Formula  Case  Method  Remark  Result
three-coordinated Si dangling-bond site (all three neighbours Si) near the interface of La-doped HfO2/SiO2 on a Si(001) substrate  0.7 Å beneath the top (001) surface of Si in contact with SiO2, interface 1  DFT-HSE06  one site in one model  net spin moment (charge state -1) 0.00 μB; length of the Si atom's shortest bond, to Si (charge state -1) 2.345 Å; intrinsic atomic orbital (IAO) charge of the Si atom (charge state -1) -0.32 e
surface reaction AlH(CH3)2F* + TiF3* → Ti(CH3)F3* + AlH(CH3)F* on the Al-terminated γ-TiAl(110) surface  -  r²SCAN+rVV10//rev-vdW-DF2  the same calculation in rev-vdW-DF2 missed its lab check; the energy of spin polarization is rev-vdW-DF2's; the barrier may be too low, as DFT didn't follow the whole path; the slab's lower magnetic state isn't used  activation barrier from the separately adsorbed reactants 0.20 eV
Si-I  Ge-Zn pair (Ge_Si–Zn_Si), charge +1, spin 3/2, about C3v symmetry, nucleus: Zn with 3 Si at 2.44 to 2.45 Å and 1 Ge at 2.49 Å, part of the defect and with the most spin  DD-PBE0 on HSE06 geometries  the ground state is unsure; probably depends on the cell's size; sensitive to the k-mesh; the isotropic part lacks core polarization  isotropic ⁶⁷Zn hyperfine coupling a -12.8 MHz; axial ⁶⁷Zn hyperfine coupling b (A∥ = a + 2b) 0.00 MHz
organosilicate glass (SiCOH) with one methyl group to three Si (modelled as Si30C10O55H30)  reaction Si-CH3 + H2 → Si-H + CH4 of one molecule with one Si-CH3 bond, at one 1.83 Å bond picked as typical, with the attacked Si bonded to 3 O and 1 C, and the leaving C to 3 H and 1 Si at angles of 109°, 111° and 113° to the bond  PBE0-D3(BJ) on r²SCAN+rVV10 geometries  the same calculation in r2SCAN+rVV10 missed its lab check on reaction energies; the glass is a bond-switching model  reaction energy (from the free gas and the empty glass, with the by-product removed to the gas, negative if favourable) -0.02 eV
substitution of Cl⁻ for H2O in [CdCl(H2O)5]⁺ to form [CdCl2(H2O)4] in aqueous solution  -  PBE0-D3(BJ)/SMD//B3LYP-D4 with 12 explicit outer waters  the same calculation in ωB97M-V/SMD missed its lab check; the method's mean absolute error on like measurements is 2.2 log units  log10 of the binding constant at 25 °C -2.1
Σ = 11 (113) symmetrical tilt boundary about [1-10] in f.c.c. rhodium  -  RPBE  the same calculation in r2SCAN missed its lab check  grain boundary energy 0.465 J/m²
bare monoclinic HfO2(-111) substrate  ordered monolayer of the phosphonic acid C11H25O4P (R-PO(OH)2 → RPO3H* + H*, R = 11-hydroxyundecyl, H* on a surface anion), coverage 2.29 molecules nm⁻², 1 per surface cell  rev-vdW-DF2  protons moved, so the layer isn't quite the equation's product  number of gauche bonds in the tails 0 per cell; mean number of bonds to the surface 3 per molecule; mean bond length from the molecule's O to the surface's Hf 2.17 Å
gaseous SeH(NCO)⁻  doublet, anion of: hydrido(isocyanato)selenium  ωB97X-D3(BJ)  -  Hirshfeld charge on the Se atom -0.28 e; Hirshfeld charge on the H atom 0.01 e; Hirshfeld charge on the isocyanato ligand -0.73 e; Hirshfeld spin population on the Se atom 0.73; Hirshfeld spin population on the H atom 0.01; Hirshfeld spin population on the isocyanato ligand 0.26
reaction OsO3F2(g) + e⁻ → OsO3F⁺(g) + F⁻(g) + e⁻  -  r²SCAN-D4//ωB97X-D3(BJ)  not checked against measurements  thermochemical threshold energy at 0 K 9.41 eV
gas-phase reaction NH3 + SiCl(OSiH3)3 → HCl + Si(NH2)(OSiH3)3  second reactant: a molecular model of a chloride; surface modeled: silica  transition-state theory with Eckart tunneling on PBE0-D3(BJ)//ωB97X-D3(BJ)  not checked against measurements  log10 of the rate constant in cm³ molecule⁻¹ s⁻¹ (100 °C, high-pressure limit) -20.2; log10 of the rate constant in cm³ molecule⁻¹ s⁻¹ (200 °C, high-pressure limit) -19.0; log10 of the rate constant in cm³ molecule⁻¹ s⁻¹ (300 °C, high-pressure limit) -18.2; log10 of the rate constant in cm³ molecule⁻¹ s⁻¹ (400 °C, high-pressure limit) -17.7
B1 MgO  S substitutional on O (S_O), N↑ − N↓ equivalent to 1 μB at q = +1 and 0 μB at q = 0  DD-r²SCAN + one-dimensional multiphonon theory with HSE06 coupling  from an extrapolated curve; such values missed their lab check badly, and real capture can be far faster  direct multiphonon capture cross-section at 300 K (hole capture at charge 0) 5.5e-15 cm²
clean Ru(0001)  reaction HfCp(NMe2)3 → C11H22HfN3* + H* (by C-H scission; HfCp(NMe2)3 = (cyclopentadienyl)tris(dimethylamido)hafnium) at a full inhibitor layer of pivalic acid (bound by tBuCOOH → C5H9O2* + ½ H2; 3.8 per nm²), less one molecule per cell,, lateral cell area: 1.57 nm²  rev-vdW-DF2//r²SCAN+rVV10  not checked against measurements; the inhibitors move aside, over an unknown barrier  reaction energy (from the separated reactants to the adsorbed products) -0.34 eV
nitrogen at the coincidence interface of iridium (111) with silicon-terminated 3C-SiC(111)  most favorable segregation site, 1 solute per 0.77 nm², supercell with 4:3 surface cells, rotation angle 30°, in-plane strains in SiC of 1.9% and 1.9%  DFT-r2SCAN  an idealized interface, with no sites tried inside the SiC  shortest N-Si distance from the solute 1.74 Å; shortest N-Ir distance from the solute 1.93 Å; Bader charge of the N solute -1.36 e; Hirshfeld magnetic moment of the N solute 0.00 μB; Voronoi volume of the N solute 10.0 Å³
isolated neutral Ti–Ir atom pair  lowest-lying state found, measured from the free-atom dissociation limit  scalar-relativistic CCSD(T)  not checked against measurements  interaction energy (0.4 Å apart) 4341.6 eV; interaction energy (0.45 Å apart) 3041.8 eV; interaction energy (0.5 Å apart) 2189.6 eV; interaction energy (0.6 Å apart) 1205.6 eV; interaction energy (0.7 Å apart) 678.7 eV; interaction energy (0.8 Å apart) 385.8 eV
the gas-phase ligand exchange GeH4 + SiH2Cl2 → GeH3Cl + SiH3Cl  -  CCSD(T)//ωB97X-D3(BJ)  not checked against measurements; its basis overbinds saddles with such heavy atoms, so the barrier is probably too low  activation enthalpy at 298 K (from separated reactants, singlet path) 195.4 kJ/mol
decomposition of surface-bound CN to surface-bound carbon and nitrogen atoms on nickel/silicon-terminated NiSi(111)  -  harmonic transition-state theory on RPBE//rev-vdW-DF2  -  log10 of the forward rate constant in s⁻¹ (200 °C) -7.4; log10 of the forward rate constant in s⁻¹ (300 °C) -4.2; log10 of the forward rate constant in s⁻¹ (400 °C) -1.9